r²SCAN gives Ni₂CeLaGe₄ [Amm2, no. 38] a lanthanum 5d occupation number per atom of 2.2, a centre of gravity of the occupied La 5d states with respect to the Fermi energy of -2.76 eV, a lanthanum 4f occupation number per atom of 0.2, a centre of gravity of the occupied La 4f states with respect to the Fermi energy of -1.81 eV, a cerium 5d occupation number per atom of 2.3 and a centre of gravity of the occupied Ce 5d states with respect to the Fermi energy of -2.74 eV. r²SCAN gives ScTiAu4Ga2 [P4/mmm] a scandium 3d occupation number per atom of 1.9, a centre of gravity of the occupied Sc 3d states with respect to the Fermi energy of -2.83 eV, a titanium 3d occupation number per atom of 2.9, a centre of gravity of the occupied Ti 3d states with respect to the Fermi energy of -2.27 eV, a gold 5d occupation number per atom of 9.6 and a centre of gravity of the occupied Au 5d states with respect to the Fermi energy of -5.37 eV. r2SCAN+rVV10 predicts that Ho4Te3S4 [C2/m] has a holmium 5d occupation number per atom of 1.9, a tellurium 5s occupation number per atom of 1.8, a mean energy of the filled tellurium 5s states measured from the valence band edge of -10.29 eV, a tellurium 5p occupation number per atom of 4.4, a mean energy of the filled tellurium 5p states measured from the valence band edge of -1.86 eV and a sulfur 3p occupation number per atom of 4.7. r²SCAN gives Fe₂SbSe₃ [Pm, no. 6] a selenium 4p occupation number per atom of 4.6 and a centre of gravity of the occupied Se 4p states with respect to the Fermi energy of -3.55 eV. r2SCAN+rVV10 predicts that C₇H₃N₃O₄ [Pbcn, no. 60] has a nitrogen 2p occupation number per atom of 2.4 and a mean energy of the filled nitrogen 2p states measured from the valence band edge of -5.16 eV. r²SCAN gives ScSr₂AsO₆ [Fm3̄m, no. 225] a scandium 3d occupation number per atom of 1.3, a mean energy of the filled scandium 3d states measured from the valence band edge of -3.06 eV, an arsenic 4s occupation number per atom of 0.6, a mean energy of the filled arsenic 4s states measured from the valence band edge of -9.11 eV, an arsenic 4p occupation number per atom of 1.1 and a mean energy of the filled arsenic 4p states measured from the valence band edge of -5.38 eV. r²SCAN predicts that Al₈Zr₃Y [P3m1, no. 156] has an yttrium 4d occupation number per atom of 2.3, a centre of gravity of the occupied Y 4d states with respect to the Fermi energy of -2.01 eV, a zirconium 4d occupation number per atom of 3.2, a centre of gravity of the occupied Zr 4d states with respect to the Fermi energy of -1.65 eV, an aluminum 3p occupation number per atom of 2.3 and a centre of gravity of the occupied Al 3p states with respect to the Fermi energy of -3.52 eV. r²SCAN predicts that RuSnTe [P2₁/c, no. 14] has a tellurium 5s occupation number per atom of 1.7, a mean energy of the filled tellurium 5s states measured from the valence band edge of -11.81 eV, a tellurium 5p occupation number per atom of 4.0 and a mean energy of the filled tellurium 5p states measured from the valence band edge of -3.60 eV. r²SCAN predicts that GaLaN [Cmcm, no. 63] has a gallium 4p occupation number per atom of 1.8, a centre of gravity of the occupied Ga 4p states with respect to the Fermi energy of -3.29 eV, a nitrogen 2p occupation number per atom of 4.0 and a centre of gravity of the occupied N 2p states with respect to the Fermi energy of -3.51 eV. r²SCAN gives Au₂Sr₄Ba₃ [C2/m, no. 12] a barium 5p occupation number per atom of 6.0, a centre of gravity of the occupied Ba 5p states with respect to the Fermi energy of -14.86 eV, a gold 5d occupation number per atom of 9.9 and a centre of gravity of the occupied Au 5d states with respect to the Fermi energy of -4.91 eV. r²SCAN gives Ca2Pd6As3 [P-62m] a palladium 4d occupation number per atom of 9.3, a centre of gravity of the occupied Pd 4d states with respect to the Fermi energy of -3.14 eV, an arsenic 4s occupation number per atom of 1.6, a centre of gravity of the occupied As 4s states with respect to the Fermi energy of -11.87 eV, an arsenic 4p occupation number per atom of 3.8 and a centre of gravity of the occupied As 4p states with respect to the Fermi energy of -4.05 eV. r²SCAN gives Ra6EuCl2F12 [P-6] a europium 5d occupation number per atom of 0.6, a mean energy of the filled europium 5d states measured from the valence band edge of -7.10 eV, a europium 4f occupation number per atom of 7.0, a mean energy of the filled europium 4f states measured from the valence band edge of -0.04 eV, a chlorine 3p occupation number per atom of 5.7 and a mean energy of the filled chlorine 3p states measured from the valence band edge of -5.68 eV.